Q: What does RPBE give for a sheet of NiO?
A: The average DOS within approximately ±0.2 eV of the Fermi level is 0.619 states/eV per atom, the spin polarization near E_F is -48.93 % and the maximum local spin moment is 1.022 μ_B.

Task: estimate the DFT-PBEsol result for a sheet of PbGeCTe (under an in-plane biaxial strain of -2%) (remark: doubtful).
Answer: average DOS within approximately ±0.2 eV of the Fermi level 0.222 states/eV per atom

Q: What does LAK give for Ir3Te5Se (#8) ((010) plane strained biaxially by +1.6%, remaining dimensions unchanged)?
A: The average DOS within approximately ±0.2 eV of the Fermi level is 0.195 states/eV per atom, the E_strain is 7.531 meV/atom and the average in-plane stress (σ_xx + σ_yy)/2 (tensile > 0) is 3.003 GPa.

Q: What does SCAN give for Ag (Fm-3m) (remark: doubtful)?
A: The average DOS within approximately ±0.2 eV of the Fermi level is 0.258 states/eV per atom.

Task: estimate the DFT-PBE result for CoAuGe2 (#31) (-4.5% uniaxial deformation along [100], cell otherwise fixed).
Answer: average DOS within approximately ±0.2 eV of the Fermi level 0.378 states/eV per atom, E_strain 17.36 meV/atom and uniaxial stress (+ tensile, − compressive) -7.633 GPa

Q: What does DFT-PBE give for Pt5TlSi (P4/mmm) (+2.25% biaxial strain in the (001) plane, other dimensions held)?
A: The average DOS within approximately ±0.2 eV of the Fermi level is 0.519 states/eV per atom.

Task: estimate the DFT-PBEsol result for W7Mo (#115).
Answer: average DOS within approximately ±0.2 eV of the Fermi level 0.332 states/eV per atom

Task: estimate the DFT-PBE result for rock salt LaSb.
Answer: average DOS within approximately ±0.2 eV of the Fermi level 0.134 states/eV per atom, Voigt–Reuss–Hill shear modulus 30.31 GPa, Hill-averaged Young's modulus 76.48 GPa, elastic constant C11 130.4 GPa, elastic constant C12 14.97 GPa and elastic constant C44 19.10 GPa

Q: What does DFT-PBE give for α-WSi2 (uniaxial [001] strain of -1.2%)?
A: The average DOS within approximately ±0.2 eV of the Fermi level is 0.083 states/eV per atom, the E_strain is 3.502 meV/atom and the uniaxial stress (+ tensile, − compressive) is -6.409 GPa.

Task: estimate the RPBE result for FeReS4 (P2/m).
Answer: average DOS within approximately ±0.2 eV of the Fermi level 0.303 states/eV per atom

Q: What does DFT-r2SCAN give for TaTi4C5 (#139) (biaxially strained by +0.8% in the (100) plane)?
A: The average DOS within approximately ±0.2 eV of the Fermi level is 0.202 states/eV per atom.

Q: What does DFT-PBE give for LiPt2In3 (R3m)?
A: The average DOS within approximately ±0.2 eV of the Fermi level is 0.427 states/eV per atom.